Calculated properties

The (100) surface of Li2SrBr4 (C2/m) was studied in r²SCAN+rVV10, where its surface energy equals 0.2 J/m².
Within strained cells' stresses (r²SCAN+rVV10), As$_2$TeSe$_2$ (C2/m) is found to have a longitudinal modulus, as AMSET was given it of 50 GPa.
HoBiS$_3$ (R3c) was studied in hybrid DFT (HSE06), where its lattice thermal conductivity along a at 300 K by the Boltzmann equation in HSE06 equals 1.48 W/(m K), its lattice thermal conductivity along b at 300 K by the Boltzmann equation in HSE06 equals 1.48 W/(m K), its lattice thermal conductivity along c at 300 K by the Boltzmann equation in HSE06 equals 1.67 W/(m K), its free path beyond which half of the heat is carried at 300 K by the Boltzmann equation in HSE06 equals 11.7 nm, its mean lattice thermal conductivity with one isotope of each element at 300 K by the Boltzmann equation in HSE06 equals 1.54 W/(m K) and its share of the heat-carrying phonons' scattering that is by four-phonon collisions at 300 K by the Boltzmann equation in HSE06 equals 13.8 %.
GaOF (P4$_1$2$_1$2) was studied in DFT (r2SCAN), where its energy of formation equals -2.4 eV per atom.
Within DFT (r2SCAN), FeCo$_7$ (Fm-3m) is found to have a width of the hyperbolic range of photon energy of 0.00 eV, a chroma C* of 8, a lightness L* of 83, a redness a* of -1, a yellowness b* of 8 and a least plasma energy over polarisations of 7.07 eV.
Within r²SCAN+rVV10, a (0 1 1)-oriented BaYCuTe$_3$ surface (Cmcm) is found to have a surface energy of 0.5 J/m².
Within DFT (r2SCAN), YCoSb$_2$ (P4/nmm) is found to have a bulk modulus of 78 GPa.
popovite (Cu$_5$O$_2$(AsO$_4$)$_2$) was studied in r²SCAN+U, where its computed band gap equals 1.8 eV.